Simulation summary

tetragonal Mo2Ga5 (P4/mbm, No. 127); r²SCAN, with independent particles; film's extinction coefficient k at 365 nm: 2.62; film's refractive index n at 365 nm: 3.14
SrCu2GeSe4 (Ama2); DD-RSH-CAM with spin-orbit coupling; computed excess of the least direct gap over the band gap by DD-RSH-CAM: 0.18 eV